At the r²SCAN level, the (001) face of rutile O2V (7.0 Å slab) (remark: doubtful) shows an electronic density of states near the Fermi level (within about 0.2 eV) of 0.262 states/eV per atom, a near-EF spin polarization of 99.56 % and a largest local spin magnetic moment μ_spin of 1.071 μ_B.
At the PBEsol level, B2Nb4SSn (space group #187) shows an electronic density of states near the Fermi level (within about 0.2 eV) of 0.404 states/eV per atom, a VRH shear modulus G of 107.2 GPa, a Young's modulus (Voigt–Reuss–Hill average) of 268.5 GPa, a C11 of 295.4 GPa, a C12 of 93.67 GPa and a C13 of 140.9 GPa.